First-principles data

When O-deficient site (V_O) with added F close to the a-HfO2/a-SiO2 interface (depth in a-HfO2 = 0.3 Å, relative to interface 1) is calculated with TASK (remark: one site in one model; a metastable level in HSE06; the same calculation in HSE06 missed its lab check), the transition level above valence band of amorphous HfO2 (0/-1) is 1.99 eV.

We ran HISS on interstitial H near the interface of amorphous HfO2 on amorphous Al2O3 (4.5 Å into the amorphous HfO2 from interface 2, bonded to 1 O at charge +1, bonded to 2 Hf at charge -1) (remark: one site in one model; a metastable level in HSE06; the H stays a proton, with its electrons on the stack's own atoms; the same calculation in HSE06 missed its lab check) and found that its transition level above valence band of amorphous HfO2 (+1/0) is 5.41 eV.